Simulation summary

β-Al0.25In0.5Ga1.25O3/β-AlxIn1−xGaO3 (x = 0.5) interface (substrate: β-Ga2O3(010)) by a dielectric-dependent hybrid+SOC (remark: this method failed a lab check: barrier for holes) → valence band offset (β-Al0.25In0.5Ga1.25O3 relative to β-Al0.5In0.5GaO3) -0.0626 eV
germanium/Al0.4375Ga0.5625As0.375P0.625 interface (substrate: GaAs(110)) by HSE06+SOC → valence band offset (Ge relative to Al0.4375Ga0.5625As0.375P0.625) 1.06 eV, computed energy gap of Ge 0.711 eV, computed energy gap of Al0.4375Ga0.5625As0.375P0.625 1.95 eV
Al0.8125Ga0.1875N/GaN on AlN(0001) by HSE06+SOC (remark: this method failed a lab check: barrier for holes) → valence band offset (Al0.8125Ga0.1875N relative to GaN) -0.789 eV
InxGa1−xN (x = 0.125)/InxAl1−xN (x = 0.375) interface (substrate: In0.125Ga0.875N(0001)) by HSE06+SOC (remark: this method failed a lab check: barrier for holes) → valence band offset (In0.125Ga0.875N relative to In0.375Al0.625N) 0.127 eV
Al0.625Ga0.375N/Al0.1875Ga0.8125N on Al0.625Ga0.375N(0001) by HSE06+SOC (remark: this method failed a lab check: barrier for holes) → valence band offset (Al0.625Ga0.375N relative to Al0.1875Ga0.8125N) -0.404 eV
AlxGa1−xN (x = 0.1875)/gallium nitride interface (substrate: AlN(0001)) by HSE06+SOC (remark: this method failed a lab check: barrier for holes) → valence band offset (Al0.1875Ga0.8125N relative to GaN) -0.154 eV
β-Ga2O3/β-(AlxGa1−x)2O3 (x = 0.375) interface (substrate: β-Ga2O3(−201)) by a dielectric-dependent hybrid+SOC (remark: this method failed a lab check: barrier for holes) → valence band offset (β-Ga2O3 relative to β-Al0.75Ga1.25O3) 0.0873 eV
β-(AlxGa1−x)2O3 (x = 0.125)/β-(AlxGa1−x)2O3 (x = 0.75) interface (substrate: β-Al0.75Ga1.25O3(−201)) by a dielectric-dependent hybrid+SOC (remark: this method failed a lab check: barrier for holes) → valence band offset (β-Al0.25Ga1.75O3 relative to β-Al1.5Ga0.5O3) 0.368 eV
β-Ga2O3/β-AlGaO3 on β-Ga2O3(001) by a dielectric-dependent hybrid+SOC (remark: this method failed a lab check: barrier for holes) → valence band offset (β-Ga2O3 relative to β-AlGaO3) 0.140 eV
BiGaO3/sodium antimonate interface (substrate: NdGaO3(001)) by a dielectric-dependent hybrid+SOC → valence band offset (BiGaO3 relative to NaSbO3) 1.81 eV, computed energy gap of BiGaO3 3.33 eV, computed energy gap of NaSbO3 3.60 eV
sodium antimonate/silver tantalate interface (substrate: SrTiO3(001)) by a dielectric-dependent hybrid+SOC → valence band offset (NaSbO3 relative to AgTaO3) -1.32 eV, computed energy gap of NaSbO3 3.31 eV, computed energy gap of AgTaO3 3.28 eV
AlxGa1−xN (x = 0.625)/InxAl1−xN (x = 0.125) interface (substrate: AlN(0001)) by HSE06+SOC (remark: this method failed a lab check: barrier for holes) → valence band offset (Al0.625Ga0.375N relative to In0.125Al0.875N) -0.0522 eV